Computed values

formula & case & functional & remark & height between the outermost atoms [Å] \\
\hline
GeSeTe & free-standing 2D crystal & r2SCAN+rVV10 & doubtful: two programs disagree under rev-vdW-DF2 & 10.11 \\